First-principles data

Rh(111) slab with a single Cu-for-Rh substitution at 2.2 Å depth by rev-vdW-DF2 -> Cu height above the topmost atoms of the clean surface -2.20 angstrom, off-centre displacement of the copper atom 0.05 angstrom, minimum Cu–Rh interatomic distance 2.65 angstrom, atoms-in-molecules (AIM) charge of copper 0.24 e, max. host atom displacement 0.04 angstrom
Cu_Al in Al3Sc(111) (top surface layer, Al/Sc-terminated) by rev-vdW-DF2 -> Cu height above the topmost atoms of the clean surface -0.49 angstrom, off-centre displacement of the copper atom 0.52 angstrom, minimum Cu–Al interatomic distance 2.59 angstrom, minimum Cu–Sc interatomic distance 2.79 angstrom, atoms-in-molecules (AIM) charge of copper -1.02 e, max. host atom displacement 0.10 angstrom
Cu in place of one Si atom 4.6 Å below the Si-terminated NiSi2(111) surface by rev-vdW-DF2 -> Cu height above the topmost atoms of the clean surface -4.62 angstrom, off-centre displacement of the copper atom 0.00 angstrom, minimum Cu–Ni interatomic distance 2.46 angstrom, minimum Cu–Si interatomic distance 2.62 angstrom, atoms-in-molecules (AIM) charge of copper 0.04 e, max. host atom displacement 0.11 angstrom
substitutional Cu at a lattice site 3.4 Å below the ferromagnetic Ni(100) surface by rev-vdW-DF2 -> Cu height above the topmost atoms of the clean surface -3.43 angstrom, off-centre displacement of the copper atom 0.02 angstrom, minimum Cu–Ni interatomic distance 2.48 angstrom, atoms-in-molecules (AIM) charge of copper 0.04 e, change in the slab's magnetic moment -0.9 μB, max. host atom displacement 0.04 angstrom